DFT results

amorphous InGaZnO4 of low density (4.75 g/cm³), O atom (neighbours Zn at 1.86 Å (which has 3 O), Ga at 1.93 Å (4 O), Ga at 1.98 Å (5 O); 3.73 Å from the defect) at an O vacancy (charge +2; the missing O was bonded to 2 In and 1 Zn; nearest metals In at 2.5 Å, Zn at 2.6 Å, In at 2.7 Å, Ga at 3.3 Å and Ga at 3.6 Å) by HSE06 on r²SCAN geometries (remark: such values missed their lab check; a learned potential made the glass; the structure isn't a minimum in HSE06; includes a lasting rearrangement of the glass) → quadrupole coupling C_Q of ¹⁷O 4.70 MHz, field-gradient asymmetry η 0.29
amorphous In-Ga oxide (In:Ga = 1:5), O atom (bonded to 2 In and 1 Ga at 1.91 to 2.19 Å), defect-free, quenched sample 1 by r²SCAN with semicore states (remark: such values missed their lab check; a learned potential made the glass; the sign means little, as η is near 1) → quadrupole coupling C_Q of ¹⁷O -3.89 MHz
In-Ga-Zn oxide (amorphous, 3:1:2 metal atomic ratio), O atom (bonded to 2 In, 1 Ga and 1 Zn at 1.84 to 2.29 Å), defect-free, melt-quenched sample 1 by HSE06 on r²SCAN geometries (remark: such values missed their lab check; a learned potential made the glass) → quadrupole coupling C_Q of ¹⁷O -2.98 MHz
In-Ga-Zn oxide (amorphous, 3:1:1 metal atomic ratio), O atom (bonded to 2 In, 1 Ga and 1 Zn; 3.59 Å from the defect) at interstitial H (charge +1; as a hydroxyl; nearest metals In at 2.6 Å, In at 2.7 Å, In at 2.8 Å, Ga at 2.8 Å and In at 3.0 Å) by HSE06 on r²SCAN geometries (remark: such values missed their lab check; a learned potential made the glass) → quadrupole coupling C_Q of ¹⁷O 1.86 MHz